Simulation summary

Hf2SnS4Te2 (space group P3m1), -1.6% biaxial strain in the (0001) plane
functional: HSE06+D3(BJ)
density of states within about 0.2 eV of the Fermi level: 0.143 states/eV per atom